Simulation summary

formula & space group & functional & energy of formation [eV/atom] \\
\hline
Ti5PbC4 & P63/mmc & r2SCAN & -0.87 \\